[ωB97M-V/SMD//B3LYP-D4 with 12 explicit outer waters and a learned potential's vibrations] aqueous conversion of [Sc(C2H5NO2)(OH)(H2O)4]²⁺ (pentagonal bipyramidal, singlet, ligand bound by 2 carboxyl O, protonated at amine N) to [Sc(C2H5NO2)(OH)(H2O)5]²⁺ (capped trigonal prismatic, singlet, ligand bound by 1 carboxyl O, protonated at amine N), balanced by liquid water; ligand, in any protonation state: glycinate (remark: not checked against measurements; unsure by about 10 kJ/mol): Gibbs energy change under standard-state conditions at 25 °C = 3.0 kJ/mol
[LC-ωPBE-D3(BJ)/SMD//B3LYP-D4 with no outer waters] aqueous conversion of [In(C2H3O2)(H2O)5]²⁺ (octahedral, singlet, ligand bound by 1 carboxyl O) to [In(C2H3O2)(H2O)4]²⁺ (octahedral, singlet, ligand bound by 2 carboxyl O), balanced by liquid water; ligand, in any protonation state: acetate (remark: not checked against measurements): Gibbs energy change under standard-state conditions at 25 °C = 9.0 kJ/mol
[r²SCAN-D4/SMD//B3LYP-D4 with no outer waters] the aqueous conversion of [FeF2(H2O)4]⁺ (octahedral, sextet) to [FeF2(H2O)3]⁺ (trigonal bipyramidal, sextet), balanced by liquid water (remark: not checked against measurements): Gibbs energy change under standard-state conditions at 25 °C = 27.5 kJ/mol
[ωB97M-V/SMD//B3LYP-D4 with no outer waters] aqueous conversion of [Ru(NH2OH)(H2O)5]³⁺ (octahedral, doublet, ligand bound by 1 amine N, protonated at O on N) to [Ru(NH2OH)(H2O)5]³⁺ (octahedral, doublet, ligand bound by 1 O on N, protonated at amine N), ligand, in any protonation state: hydroxylamine (remark: not checked against measurements): Gibbs energy change under standard-state conditions at 25 °C = 0.5 kJ/mol